DFT results

crystal, space group, system, experimental value, functional, remark, result
MgIn2Te4, P-42m, -, -, rMGGAC, -, direction-averaged hole mass mh (harmonic mean) 0.469 m0
BaCuAl₆, P4/mmm, -, -, rSCAN, -, density of electronic states g(E) within roughly 0.2 eV on either side of the Fermi level 0.262 states/eV per atom
TiCd2Sn, P4/mmm, -, -, DFT (PBEsol), -, minimum optical phonon frequency ω_min at the Γ point (imaginary modes negative) 92.86 cm^-1; basal-plane resistivity due to electron-phonon scattering at 300 K 13.56 uOhm cm; phonon-induced electrical resistivity in the c direction at 300 K 18.19 uOhm cm; electron-phonon coupling constant λ 0.221; mean free path le of conduction electrons at 300 K 11.73 nm
Cd₄MgZnSe₅Te, Cm, -, -, r²SCAN+D3(BJ), -, volume per atom 28 Å³ per atom
ScTaN₂O, Ima2, -, -, DFT (PBEsol), -, me* 0.46 m0
Ru₃WO₈, Immm, -, -, vdW-DF2, doubtful: it includes the strain energy of another functional's geometry, enthalpy of formation -1.7 eV atom⁻¹
Pb₃ZnS₃Te, Pm, -, -, SevenNet-0 (machine-learned potential), without LO-TO splitting, highest-frequency Γ mode without LO–TO splitting 226 cm^-1
NbAu3, P4/mmm, -, -, AM05, -, density of electronic states g(E) within roughly 0.2 eV on either side of the Fermi level 0.578 states/eV per atom; average Fermi velocity 5.930 10⁵ m/s
wurtzite CdSe, P6₃mc, -, "thermal conductivity 6.3 W/(m K) (300 K), thermal conductivity 6.2 W/(m K) (hexagonal, point group 6mm, single crystal, in the basal plane, 293 K), thermal conductivity 6.9 W/(m K) (hexagonal, point group 6mm, single crystal, along c, 293 K)", DFT (PBEsol), -, "minimum optical phonon frequency ω_min at the Γ point (imaginary modes negative) 29.81 cm^-1; direction-averaged lattice contribution to the thermal conductivity at 300 K 7.525 W/m·K; in-plane (⊥ c) lattice thermal conductivity at 300 K 7.212 W/m·K; c-axis lattice thermal conductivity at 300 K 8.151 W/m·K; κl,avg (300 K, no isotope scattering) 7.721 W/m·K"
NaAuTe, P6₃mc, -, -, PET-MAD-S 1.6 (machine-learned potential), doubtful, K0 35 GPa
TaTi4Al5, P4/mmm, -, -, HISS+SOC, -, calculated bandgap energy 0.0 eV
Ga₄Al₂As₅P, Cm, -, -, evGW0@PBEsol, -, calculated bandgap energy 1.8 eV
Ti₃PtCo₂, P4/mmm, -, -, PBEsol+SOC, -, density of electronic states g(E) within roughly 0.2 eV on either side of the Fermi level 1.143 states/eV per atom; maximum local spin moment 0.423 μ_B; maximum on-site orbital magnetic moment (absolute value) 0.018 μ_B
Mn₅Fe₃, R32, -, -, SevenNet-l3i5 (machine-learned potential), -, enthalpy of formation 0.0 eV atom⁻¹
CuSc₂O, R3m, -1.5% biaxial strain in the (0001) plane, -, HSE06 hybrid DFT, -, minimum optical phonon frequency ω_min at the Γ point (imaginary modes negative) 143.5 cm^-1
SnPt₃Te₈, C2/m, -, -, rev-vdW-DF2, -, volume per atom 28 Å³ per atom